Calculated properties

Al2Ti5C3 MAX phase; optPBE-vdW; density of states within about 0.4 eV of the Fermi level 0.368 states/eV per atom
CuAg (space group R-3m); BEEF-vdW; density of states within about 0.4 eV of the Fermi level 0.293 states/eV per atom
Y8Ge5Te (space group I-4), Sb_Ge (site 1 of 2), 1 in 10; TM; density of states within about 0.4 eV of the Fermi level 0.723 states/eV per atom
Al2CuNiPt2Ti2 (space group P-4m2), Ga_Cu, 1 in 4; DFT-PBEsol; density of states within about 0.4 eV of the Fermi level 0.595 states/eV per atom
Rh2Ru (space group P-3m1); DFT (LDA); density of states within about 0.4 eV of the Fermi level 1.131 states/eV per atom
LaGe (space group P21/m); DFT (r2SCAN); density of states within about 0.4 eV of the Fermi level 0.743 states/eV per atom
Pd3Au4 (space group Immm); DFT (LDA); density of states within about 0.4 eV of the Fermi level 0.734 states/eV per atom
GaRh5Mg2B2 (space group P4/mbm), Cd_Ga, 1 in 4; DFT (r2SCAN); density of states within about 0.4 eV of the Fermi level 0.286 states/eV per atom
Al3CaGe (space group P1); hybrid DFT (HSE06) (remark: doubtful); density of states within about 0.4 eV of the Fermi level 0.346 states/eV per atom
Ga2Au3Ba (space group P6/mmm), Pt_Au, 1 in 18; r2SCAN+SOC; density of states within about 0.4 eV of the Fermi level 0.409 states/eV per atom
Zr3Te (space group P4/mmm), Se_Te, 1 in 8; HISS; density of states within about 0.4 eV of the Fermi level 0.599 states/eV per atom
Fe13Si3 (space group Pm-3m); SOGGA; density of states within about 0.4 eV of the Fermi level 0.958 states/eV per atom; spin polarisation near the Fermi level 14.61 %; largest spin moment on one atom 2.409 μB
MoWGeSi3 (space group P4/mmm); MS-PBEl; density of states within about 0.4 eV of the Fermi level 0.136 states/eV per atom
Zn4CoZr (space group Pmma); r2SCAN+rVV10; density of states within about 0.4 eV of the Fermi level 0.458 states/eV per atom
SnPdF6 (space group P-31c), Bi_Pd, 16.7% Bi; DFT (r2SCAN) (remark: doubtful: the average over energy may be far from the value at the Fermi level itself, and can even change the other way); density of states within about 0.4 eV of the Fermi level 0.481 states/eV per atom
Al4CuMo (space group I4/mmm), neutral V_Cu, 24-atom cell; DFT-PBEsol; density of states within about 0.4 eV of the Fermi level 0.183 states/eV per atom
MoMgSe4 (space group P2/c); TM; density of states within about 0.4 eV of the Fermi level 0.410 states/eV per atom
SnPd5 (space group Cmmm); DFT-PBEsol; density of states within about 0.4 eV of the Fermi level 0.755 states/eV per atom
D03 GaFe3, Os_Fe (next to 8 Fe), 1 in 24; DFT (LDA); density of states within about 0.4 eV of the Fermi level 1.109 states/eV per atom; spin polarisation near the Fermi level -23.26 %; net spin moment of the cell 46.62 μB; largest spin moment on one atom 2.369 μB
Ni4Co7Ru (space group P3m1), Ag_Ni (site 4 of 4), 25% Ag; WC; density of states within about 0.4 eV of the Fermi level 1.057 states/eV per atom; spin polarisation near the Fermi level -45.47 %; net spin moment of the cell 12.82 μB; largest spin moment on one atom 1.754 μB
Ga3CuPd4Sr2 (space group P-4m2), Zn_Pd (site 1 of 3), 25% Zn; DFT (LDA); density of states within about 0.4 eV of the Fermi level 0.462 states/eV per atom
HfTi3CN3 (space group Pm-3m), neutral N_C, 32-atom cell; hybrid DFT (HSE06); density of states within about 0.4 eV of the Fermi level 0.319 states/eV per atom
W2Al5 (space group P4/mbm), neutral W vacancy, 42-atom cell; DFT-PBEsol; density of states within about 0.4 eV of the Fermi level 0.432 states/eV per atom
Zn2IrSr (space group R3m); BEEF-vdW (remark: doubtful); density of states within about 0.4 eV of the Fermi level 0.455 states/eV per atom